DFT results

Calculations on an O atom (bonded to P and 2 In of the surface) of reacted O3 (split into 3 × O (on In and P)) on bare (110) face of InP (surface concentration Γ = 0.68 nm⁻²) with PBEsol ΔSCF on r²SCAN+rVV10 geometries (remark: not checked against measurements; other products may be lower) yield an O 1s BE shift (reference: O attached to O in O3 vapor) of -6.02 eV.
With ωB97M-V//ωB97X-D3(BJ), we obtain for the gas-phase ion-pair formation e⁻ + ZrCpCl2 → ZrCpCl⁺ + Cl⁻ + e⁻ (remark: not checked against measurements) a reaction threshold energy from thermochemistry at 0 K of 7.80 eV.
Calculations on gaseous AgCl(N2) (name: chloro(dinitrogen)silver) with PBE0-D3(BJ)//ωB97X-D3(BJ) (remark: not checked against measurements) yield a first vertical ionization energy of 9.76 eV, an adiabatic ionization potential of 9.72 eV, an adiabatic electron affinity (anion is a weakly bound complex of fragments) of 1.07 eV and an anion VDE (anion is a weakly bound complex of fragments) of 1.71 eV.
Calculations on complex of one Zr atom on an Si site and one Si vacancy in ZrSi2 (zirconium disilicide) [Cmcm, orthorhombic] with RPBE + transition-state theory with r²SCAN vibrations (remark: the same calculation in r2SCAN missed its lab check on diffusion in compounds) yield a lg D of the migrating defect in the [001] direction (c axis), D in cm² s⁻¹, 300 °C of -18.2.
With PBEsol + Boltzmann transport with a constant mean free path, we obtain for HfSiSe (hafnium silicon selenide) [P4/nmm, tetragonal] (r2SCAN lattice parameters and atomic positions) (remark: the same calculation in r2SCAN missed its lab check; so anisotropic that a polycrystal's value can lie far from the mean) an ordinary low-field Hall coefficient RH for B ∥ a at 295 K (negative for electrons) of -30.9 ×10⁻¹⁰ m³/C, an ordinary weak-field Hall coefficient at 295 K with the field along the c axis (negative for electron-like carriers) of 1.65 ×10⁻¹⁰ m³/C and an orientation-averaged normal Hall coefficient at 295 K (low field, negative for n-type conduction) of -20.1 ×10⁻¹⁰ m³/C.
Calculations on an O atom (bonded to 1 Ga and 2 Zn; 3.33 Å from the defect) at an O vacancy holding one H (charge +1; as H on metal; the missing O was bonded to 2 In and 1 Ga; nearest metals Ga at 1.8 Å, In at 2.0 Å, In at 2.4 Å, Zn at 3.2 Å and Zn at 3.3 Å) in amorphous InGaZnO4 (cooled at 3 K/ps) with HSE06 on r²SCAN geometries (remark: such values missed their lab check; a learned potential made the glass) yield a ¹⁷O C_Q of 3.80 MHz.
Calculations on the etch step (*Si)GeH2F → *SiF + GeH2(g) (GeH2 leaving) on H/Si(111) at a coverage of one H on every top-layer Si atom (cell area 1.15 nm²) with r²SCAN+rVV10 (remark: the saddle covers only part of the step) yield a Si-F distance at the transition state (a bond that the reaction forms) of 1.82 Å, a scissile Ge–F bond length in the transition structure of 2.04 Å and a scissile Ge–Si bond length in the transition structure of 2.66 Å.
Calculations on the reaction [C4H9O3P]H* + Ru(EtCp)2 → [C4H9O3P]Ru(EtCp)* + EtCpH (Ru(EtCp)2 = bis(ethylcyclopentadienyl)ruthenium) at a full inhibitor layer of butylphosphonic acid (bound by BuPO3H2 + OH* → PC4H10O3* + H2O; 4.7 per nm²), less one molecule per cell, on amorphous Ta2O5 with 4.7 OH per 100 Å² of surface (1.27 nm² slab cell, gas phase at 10 Pa) with transition-state theory on r²SCAN+rVV10 (remark: not checked against measurements; from a constrained structure, not a true saddle; one patch of a glass that a learned potential made; the reference layer relaxed to a lower form; the slab has a lower form; with estimated vibrations) yield an Arrhenius activation energy of the reaction from the adsorbed state at 250 °C of 1.02 eV, a log10(ν / s⁻¹) of the reaction out of the adsorbed state at 250 °C of 12.0, a log10 of the forward rate constant from the adsorbed state (s⁻¹) at 250 °C of 2.2, a base-10 logarithm of the reverse rate coefficient in s⁻¹ at 250 °C of 12.9 and a base-10 logarithm of the reactive sticking coefficient, 250 °C of -17.2.